Calculated properties

| Formula | Symmetry | Theory | Remark | Energy relative to the composition-weighted average of Ca₃InO and Ca₃GaO in their Pm3̄m forms [meV per atom] |
|---|---|---|---|---|
| Ca6InGaO2 | Fm-3m | DFT-LDA | doubtful: the cell and its end members may not have kept one structure | 1.829 |